According to DFT-r2SCAN, migration of the tungsten interstitial in ZrC (space group Fm-3m, cubic) has a Bader charge of W in the lowest-energy configuration of 1.14 e, a local magnetic moment on W in the most stable configuration of 0 Bohr magnetons, a ground-state relaxation volume of 28.7 Å3, a d_min(W-C) in the lowest-energy configuration of 1.98 Å and a d_min(W-Zr) in the lowest-energy configuration of 2.52 Å.

According to r2SCAN on r2SCAN+rVV10 geometries, a surface W atom (bonded to 10 W, and to 2 C and Ru of the adsorbate; level with the adsorbate-free surface's top heavy atom) beside the adsorbed product of the step Ru(dmbd)(CO)3 → Ru(dmbd)(CO)2* + CO* (dmbd = 2,3-dimethylbutadiene) on bare W(110) surface (coverage 0.88 × 10¹⁴ cm⁻²) (remark: the product may have lower forms) has a ground-state Bader charge of W of 0.50 e and a q_Bader(W) with the core hole (hole charge included) of -0.10 e.

At the r2SCAN on r2SCAN+rVV10 geometries level, a W atom (in Cl3W; bonded to 3 Cl, and to 4 Rh of the surface) of the adsorbed product of the step WCl4* → WCl3* + Cl* (earlier: WCl5 dissociates at its bond to Cl) on bare Rh(111) surface (coverage 1.01 × 10¹⁴ cm⁻²) (remark: the product may have lower forms) shows a ground-state Bader charge of W of 1.56 e, a q_Bader(W) with the core hole (hole charge included) of 1.11 e and a screening electrons gained by the adsorbate with the core hole (Bader count, which overstates charge transfer) of 1.30.